Within LDA, wurtzite-type Al₀.₆₇Sc₀.₃₃N with zinc substituted on 4.17% and titanium on 4.17% of the cation sites (fully relaxed, single Al₂₈Sc₁₆Ti₂Zn₂N₄₈ SQS, single domain) (remark: the same calculation in r2SCAN+rVV10 missed its lab check) is found to have a d33 of 46.5 pm/V, a d31 of -16.2 pm/V, a d15 of -2.4 pm/V and a d33,f of a substrate-clamped film along the c axis of 18.72 pm/V. Within HSE06, oxygen on nitrogen's site in a stack of monoclinic HfO₂(001) sandwiched between TiN(111) electrodes (located in the electrode at a distance of 3.5 Å from interface #1, CN = 6 (Ti), areal concentration 6.3×10¹³ cm⁻²) (remark: one site in one model) is found to have an atoms-in-molecules (AIM) net charge on the oxygen atom of -1.49 e. Within r²SCAN+rVV10, P42/nmc tetragonal ZrO₂ containing 25% germanium on the metal sites (σ = 0, single SQS configuration, Zr₂₄Ge₈O₆₄) (remark: the tetragonal cell is distorted, and is tetragonal only on average) is found to have a Bader charge of Ge (average) of 2.51 e, a Bader charge of Zr (average) of 2.69 e and a Bader charge of O (average) of -1.32 e. A Mo atom (in F5Mo; bonded to 5 F, and to O of the surface) of reacted MoF6 (split into F5Mo (on O and Ti) and F (on Ti)) on bare, unpassivated (101) surface of the anatase polymorph of TiO₂ (θ = 0.86 nm⁻²) was studied in r²SCAN on r²SCAN+rVV10 geometries (remark: other products may be lower; less sure, as electrons probably drifted into a level that the hole pulls down), where its Mo Bader charge (core-hole state, incl. hole charge) equals 2.78 e and its gain in QTAIM electron population of the adsorbate due to the core hole (exaggerates the charge transfer) equals 0.69. the aqueous cleavage of the Ge-H bond of GeH3-H by water (3 further explicit waters, in pure water, direct path with no adduct) was studied in LC-ωPBE-D3(BJ)/SMD//B3LYP-D4 (remark: this method missed its lab check; the change with temperature is unreliable; ωB97M-V's barriers for Ge and SiGe are far above those from measured etch rates), where its log10 of the per-bond transition state theory rate in s⁻¹ at 80 °C in pure H2O equals -16.1 and its log10 of the per-bond transition state theory rate in s⁻¹ at 160 °C in pure H2O equals -12.1. Within HSE06, Sn on Hf's site next to a vacancy of O in monoclinic HfO2 in P21/c (charge +1, spin 1/2, on the O site with 3 Hf at a mean 2.08 Å, about C1 symmetry, nucleus: Sn with 6 O at 2.07 to 2.33 Å, part of the defect and with the most spin) (remark: this charge is never the stable one; the isotropic part lacks core polarization) is found to have an A(¹¹⁹Sn) principal value (smallest in magnitude) of -11486 MHz, an intermediate-magnitude principal value of the ¹¹⁹Sn hyperfine tensor of -11495 MHz and a largest-magnitude principal value of the ¹¹⁹Sn hyperfine tensor of -12026 MHz. Within LDA, praseodymium-doped ZrO₂, monoclinic P21/c polymorph, 6.25% cation-site substitution, 1.56% of O sites vacant as compensation (σ = 0, single SQS configuration, Zr₃₀Pr₂O₆₃) (remark: not checked against measurements) is found to have a mean high-frequency relative permittivity of 5.26. an isolated Ru atom on Cu(111) precovered with 1/4 monolayer of O was studied in r²SCAN+rVV10 (remark: not checked against measurements; the adatom is metastable, as it's lower once it enters or rearranges the surface; a lower route may have been missed; the added element's arrangement is assumed), where its E_d (hopping, easiest direction) equals 1.304 eV. the gas-phase reaction Bi(OMe)3 + H2O → Bi(OH)(OMe)2 + MeOH was studied in transition-state theory on ωB97M(2)//PBE0-D3(BJ) (remark: not checked against measurements; the barrier from the reactants' complex may be much higher), where its log10 of the pseudo-first-order rate coefficient (s⁻¹) at 200 °C under 100 Pa of the co-reactant equals 0.1, its log10 of the pseudo-first-order rate coefficient (s⁻¹) at 300 °C under 100 Pa of the co-reactant equals 0.5 and its log10 of the pseudo-first-order rate coefficient (s⁻¹) at 400 °C under 100 Pa of the co-reactant equals 0.7. An O atom (bonded to 4 In; 3.10 Å from the defect) at interstitial H (charge -1; as H on metal; nearest metals In at 1.9 Å, In at 1.9 Å, In at 2.8 Å, In at 3.0 Å and In at 3.3 Å) in amorphous In-Ga oxide (In:Ga = 2:1) was studied in LAK on r²SCAN geometries (remark: such values missed their lab check; a learned potential made the glass; usually not the lowest form at this charge; includes a lasting rearrangement of the glass), where its electric quadrupole coupling constant C_Q of the O-17 nucleus equals -2.34 MHz. a 4-layer stack of WS2 in AbA BcB AbA BcB stacking (sites lettered from the bottom, anions in capitals) was studied in rev-vdW-DF2 (remark: not checked against measurements), where its interplanar spacing across the van der Waals gap between layers 1 and 2 from the bottom equals 3.051 Å, its interplanar spacing across the van der Waals gap between layers 2 and 3 from the bottom equals 3.050 Å and its interplanar spacing across the van der Waals gap between layers 3 and 4 from the bottom equals 3.052 Å. Within rev-vdW-DF2, the reaction MoCp2Cl2* + Si(CH3)3* → MoCp2Cl* + SiCl(CH3)3* on Mo(110) (remark: this method missed its lab check; the barrier may be far too high, as the path may not begin at the reactant's lowest pose) is found to have a barrier height from the separately adsorbed reactants of 2.84 eV. Within DD-PBE0 on HSE06 geometries, a substitutional Cl impurity in C in Fd3̄m (charge -1, spin 1, about C2v symmetry, nucleus: Cl with 4 C at 1.73 to 2.08 Å, part of the defect, 2.08 Å from the atom with the most spin) is found to have a ³⁵Cl nuclear quadrupole coupling constant e²qQ/h of -57.7 MHz and a net unpaired spin inside the atomic Voronoi polyhedron of 0.367 electrons. Within HSE06-D3(BJ)//r²SCAN+rVV10, the reaction O-H* + AlMe2(OiPr) → O-AlMe(OiPr)* + CH4 (AlMe2(OiPr) = isopropoxodimethylaluminium) at a full inhibitor layer of acetic acid (bound by AcOH + OH* → C2H3O2* + H2O; 3.4 per nm²) on a-SiO₂ with a surface OH coverage of 4.1 per nm² (surface cell area 1.45 nm²) (remark: not checked against measurements; an unconfirmed saddle; one patch of a glass that a learned potential made; the slab has a lower form) is found to have a transition-state energy relative to the separated reactants of -0.17 eV, an E_a from the adsorbed state of 1.26 eV and a ΔE_TS, inhibited minus uninhibited surface, each at its best site of 0.94 eV. BH2OC(CF3)(CHC(CF3)(O)) adsorbed on Ir(211) was studied in RPBE//rev-vdW-DF2 (remark: the same calculation in rev-vdW-DF2 missed its lab check on binding energies; a bond is so stretched that an adsorbate may be little more than its pieces; some starts fell apart, so it may be short-lived), where its harmonic free energy of adsorption at 10 Pa and 200 °C equals 0.20 eV, its harmonic free energy of adsorption at 10 Pa and 300 °C equals 0.49 eV and its harmonic free energy of adsorption at 10 Pa and 400 °C equals 0.77 eV. the gas-phase reaction TeCl(OSiMe3) → TeCl + OSiMe3 was studied in CCSD(T)//PBE0-D3(BJ) (remark: not checked against measurements; spin-orbit coupling is treated only roughly), where its ΔH_diss(298 K) of the bond equals 283.3 kJ mol⁻¹. Within PBEsol on HSE06 geometries, interstitial N in 4H-SiC (4H polytype, charge 0, spin 1/2, about Cs symmetry, nucleus: Si with 4 C at 1.85 to 1.89 Å, 4.4 Å from the atom with the most spin, mean of 2 alike) is found to have a net unpaired spin inside the atomic Voronoi polyhedron of 0.009 electrons. an isolated pair of neutral Cl and W atoms (lowest electronic state found, head-on collision, by centre-of-mass energy) was studied in scalar-relativistic ωB97M-V (remark: not checked against measurements), where its turning-point distance for a collision energy of 300 eV equals 0.825 Å, its turning-point distance for a collision energy of 1000 eV equals 0.589 Å and its turning-point distance for a collision energy of 3000 eV equals 0.4173 Å. N on O's site next to a vacancy of O in monoclinic ZrO2 in P21/c (in the lowest form on its migration path) was studied in r²SCAN (remark: a rival form or path lies close; not checked against measurements), where its V_rel (q = +1, E_F = VBM) equals 1.1 Å^3 and its relaxation volume ΔV_rel of the +1 charge state, Fermi energy at the conduction band edge equals 1.3 Å^3. wurtzite-structure AlN with 41.7% of its cation sites occupied by Lu (stress-free, single Al₂₈Lu₂₀N₄₈ special quasirandom structure, lowest-barrier path found without constraints for polarization reversal in 48 formula units) was studied in PBEsol (remark: not checked against measurements), where its ferroelectric switching barrier equals 48.9 meV per formula unit. Within binary-encounter-Bethe (BEB) theory on Hartree-Fock orbitals with an ωB97M-V threshold, gaseous NEtMe (name: ethylmethylaminyl radical) (remark: not checked against measurements) is found to have an electron energy at the peak of the ionisation cross section of 78 eV. Within HSE06 on r²SCAN geometries, an O atom (bonded to 1 In, 1 Ga and 2 Zn; 2.37 Å from the defect) at an O vacancy holding two H (charge +2; as one H on metal and a hydroxyl; the missing O was bonded to 1 In, 1 Ga and 2 Zn; nearest metals Ga at 1.7 Å, Zn at 2.1 Å, Zn at 2.3 Å, In at 2.8 Å and Ga at 3.5 Å) in amorphous mixed oxide of indium, gallium and zinc in the atomic proportions 1:3:2 (remark: such values missed their lab check; a learned potential made the glass) is found to have an electric quadrupole coupling constant C_Q of the O-17 nucleus of -1.77 MHz. A vanadium atom occupying an Al lattice site in AlNi in Pm3̄m was studied in RPBE + defect scattering theory (remark: not checked against measurements), where its residual resistivity per atomic percent in the dilute limit equals 11.3 μΩ cm per at.%. Within PBEsol, perovskite LaScO3 ((110) film at +2% biaxial strain, space group Pnma, pseudocubic axes a ≤ b) (remark: the same calculation in PBEsol on the r2SCAN+rVV10 structure missed its lab check) is found to have an electronic contribution to the permittivity along a of 5.12, a b-axis optical permittivity of 5.12 and a clamped-ion dielectric constant in the c direction of 4.95.